Simulation summary

Mn3TeO6(10-11) surface [R-3]; r2SCAN+U; γ_surf 0.93 J m⁻²
A15 Mo3Pt(321) surface; DFT-r2SCAN; γ_surf 2.89 J m⁻²
Cs2AgSbCl6 double perovskite [Fm-3m], (221) surface; r2SCAN+rVV10; γ_surf 0.32 J m⁻²
CaIr2GaSi(100) surface [P4/nmm]; DFT-r2SCAN; γ_surf 1.59 J m⁻²
Ga4SnSb2Se(110) surface [I-4]; DFT-r2SCAN; γ_surf 0.67 J m⁻²
CdMoN2(11-28) surface [P6_3/mmc]; DFT-r2SCAN; γ_surf 1.14 J m⁻²
Zr4C3N(01-18) surface [R-3m]; DFT-r2SCAN; γ_surf 1.66 J m⁻²
AsTe3(10-14) surface [R-3m]; r2SCAN+rVV10; γ_surf 0.30 J m⁻²